Calculated properties

crystal; space group; theory; ΔE_f [eV atom⁻¹]
Rb₂BrCl; R3̄m, no. 166; PBE; -1.88
FeSBr; Pca2₁, no. 29; r2SCAN+rVV10; -0.53